Computed values

(110) carbon surface (space group Fd$\bar{3}$m, #227), d$_{slab}$ = 3.8 Å, hydrogen termination
functional: PBE
ionization potential: 3.86 eV